crystal; space group; method; result
triclinic C₁₅H₁₆N₂O₅S; No. 2; r²SCAN+rVV10; "avg. Bader vol. (C) 8.9 Å³; avg. Bader vol. (H) 6.2 Å³; avg. Bader vol. (O) 15.6 Å³; avg. Bader vol. (N) 13.0 Å³; avg. Bader vol. (S) 25.4 Å³"
monoclinic In(NH₃)(NH₂)F₂; No. 14; r²SCAN+rVV10; "avg. Bader vol. (In) 12.4 Å³; avg. Bader vol. (N) 15.5 Å³; avg. Bader vol. (H) 3.0 Å³; avg. Bader vol. (F) 14.6 Å³"
monoclinic Ti₆WAl₃; No. 11; DFT-r2SCAN; "avg. Bader vol. (Ti) 12.7 Å³; avg. Bader vol. (W) 26.0 Å³; avg. Bader vol. (Al) 20.6 Å³"
orthorhombic Th₂Ru₂Tl; No. 65; DFT-r2SCAN; "avg. Bader vol. (Th) 23.1 Å³; avg. Bader vol. (Ru) 21.0 Å³; avg. Bader vol. (Tl) 31.5 Å³"
orthorhombic KFeF₃; No. 65; r²SCAN+U; "avg. Bader vol. (K) 18.3 Å³; avg. Bader vol. (Fe) 9.2 Å³; avg. Bader vol. (F) 14.1 Å³"
tetragonal CaAgRhF₆; No. 102; DFT-r2SCAN; "avg. Bader vol. (Ag) 19.4 Å³; avg. Bader vol. (Ca) 12.3 Å³; avg. Bader vol. (Rh) 12.2 Å³; avg. Bader vol. (F) 15.0 Å³"
monoclinic Cu₂PuBr₆; No. 14; r²SCAN+U+rVV10; "avg. Bader vol. (Cu) 15.3 Å³; avg. Bader vol. (Pu) 19.2 Å³; avg. Bader vol. (Br) 33.8 Å³"
monoclinic La₃PdGe₃; No. 12; DFT-r2SCAN; "avg. Bader vol. (La) 24.3 Å³; avg. Bader vol. (Pd) 23.9 Å³; avg. Bader vol. (Ge) 26.9 Å³"
orthorhombic Nd₃Pd₆Sb₅; No. 59; DFT-r2SCAN; "avg. Bader vol. (Nd) 20.5 Å³; avg. Bader vol. (Pd) 20.2 Å³; avg. Bader vol. (Sb) 24.5 Å³"
trigonal Mg₆Pd₂Pt; No. 164; DFT-r2SCAN; "avg. Bader vol. (Mg) 6.8 Å³; avg. Bader vol. (Pd) 41.1 Å³; avg. Bader vol. (Pt) 34.2 Å³"
rhombohedral Na₃CeBi₃Se₈; No. 166; r²SCAN+rVV10; "avg. Bader vol. (Na) 9.7 Å³; avg. Bader vol. (Ce) 19.4 Å³; avg. Bader vol. (Bi) 23.4 Å³; avg. Bader vol. (Se) 37.4 Å³"
tetragonal Ta₂Ga₅; No. 127; DFT-r2SCAN; "avg. Bader vol. (Ta) 15.7 Å³; avg. Bader vol. (Ga) 17.4 Å³"
MgNiIr2B; P4/mmm; DFT-r2SCAN; "avg. Bader vol. (Mg) 5.3 Å³; avg. Bader vol. (Ni) 12.1 Å³; avg. Bader vol. (Ir) 20.7 Å³; avg. Bader vol. (B) 5.9 Å³"
K2NaInI6; R3; r²SCAN+rVV10; "avg. Bader vol. (K) 24.2 Å³; avg. Bader vol. (Na) 10.0 Å³; avg. Bader vol. (In) 17.6 Å³; avg. Bader vol. (I) 54.0 Å³"
monoclinic K₂NiRh₂O₆; No. 12; r²SCAN+U; "avg. Bader vol. (K) 17.7 Å³; avg. Bader vol. (Ni) 8.9 Å³; avg. Bader vol. (Rh) 11.5 Å³; avg. Bader vol. (O) 12.7 Å³"
tetragonal Sr₂ZnN₂; No. 139; DFT-r2SCAN; "avg. Bader vol. (Sr) 18.5 Å³; avg. Bader vol. (Zn) 20.2 Å³; avg. Bader vol. (N) 18.8 Å³"
monoclinic Ca₃Mg₂Cu₄; No. 12; DFT-r2SCAN; "avg. Bader vol. (Ca) 16.1 Å³; avg. Bader vol. (Mg) 11.6 Å³; avg. Bader vol. (Cu) 31.5 Å³"
monoclinic Cu₂HgI₃Br; No. 8; r²SCAN+rVV10; "avg. Bader vol. (Cu) 16.4 Å³; avg. Bader vol. (Hg) 27.5 Å³; avg. Bader vol. (I) 40.9 Å³; avg. Bader vol. (Br) 34.7 Å³"
rhombohedral InTc₃O₁₂; No. 161; DFT-r2SCAN; "avg. Bader vol. (In) 11.4 Å³; avg. Bader vol. (Tc) 11.4 Å³; avg. Bader vol. (O) 18.7 Å³"
orthorhombic MgAgZn; No. 74; DFT-r2SCAN; "avg. Bader vol. (Mg) 7.2 Å³; avg. Bader vol. (Ag) 25.7 Å³; avg. Bader vol. (Zn) 19.2 Å³"
monoclinic CaLaMnCrO₆; No. 7; r²SCAN+U; "avg. Bader vol. (Ca) 11.3 Å³; avg. Bader vol. (La) 16.6 Å³; avg. Bader vol. (Mn) 6.5 Å³; avg. Bader vol. (Cr) 7.4 Å³; avg. Bader vol. (O) 11.5 Å³"
tetragonal Co₄PdGa₅; No. 123; DFT-r2SCAN; "avg. Bader vol. (Co) 12.0 Å³; avg. Bader vol. (Pd) 16.3 Å³; avg. Bader vol. (Ga) 11.6 Å³"
orthorhombic Cu₄SBr₃; No. 31; DFT-r2SCAN; "avg. Bader vol. (Cu) 14.9 Å³; avg. Bader vol. (S) 23.8 Å³; avg. Bader vol. (Br) 29.3 Å³"
tetragonal Ba₂Au₃Sn₄Sb; No. 115; DFT-r2SCAN; "avg. Bader vol. (Ba) 28.0 Å³; avg. Bader vol. (Au) 29.1 Å³; avg. Bader vol. (Sn) 25.7 Å³; avg. Bader vol. (Sb) 30.8 Å³"
rhombohedral Cs₃Zn₂CoF₉; No. 166; r²SCAN+U; "avg. Bader vol. (Cs) 31.5 Å³; avg. Bader vol. (Zn) 8.8 Å³; avg. Bader vol. (Co) 9.1 Å³; avg. Bader vol. (F) 14.1 Å³"
rhombohedral K₂BaMo₂O₈; No. 166; DFT-r2SCAN; "avg. Bader vol. (K) 19.0 Å³; avg. Bader vol. (Ba) 24.6 Å³; avg. Bader vol. (Mo) 10.9 Å³; avg. Bader vol. (O) 17.2 Å³"
AuAlTe2; Pccm; r²SCAN+rVV10; "avg. Bader vol. (Au) 31.3 Å³; avg. Bader vol. (Al) 8.4 Å³; avg. Bader vol. (Te) 42.1 Å³"
hexagonal AgCoO₂; No. 194; r²SCAN+U; "avg. Bader vol. (Ag) 16.5 Å³; avg. Bader vol. (Co) 7.2 Å³; avg. Bader vol. (O) 9.9 Å³"
trigonal Sr₂LaSe₃; No. 164; r²SCAN+rVV10; "avg. Bader vol. (Sr) 19.3 Å³; avg. Bader vol. (La) 23.9 Å³; avg. Bader vol. (Se) 38.0 Å³"
tetragonal Rb₂CuF₆; No. 139; DFT-r2SCAN; "avg. Bader vol. (Rb) 24.5 Å³; avg. Bader vol. (Cu) 6.3 Å³; avg. Bader vol. (F) 15.3 Å³"
orthorhombic Cu₆Au₅Si; No. 71; DFT-r2SCAN; "avg. Bader vol. (Cu) 11.0 Å³; avg. Bader vol. (Au) 18.2 Å³; avg. Bader vol. (Si) 13.3 Å³"
tetragonal K₂VPN₄; No. 82; DFT-r2SCAN; "avg. Bader vol. (K) 18.5 Å³; avg. Bader vol. (V) 7.9 Å³; avg. Bader vol. (P) 3.5 Å³; avg. Bader vol. (N) 16.9 Å³"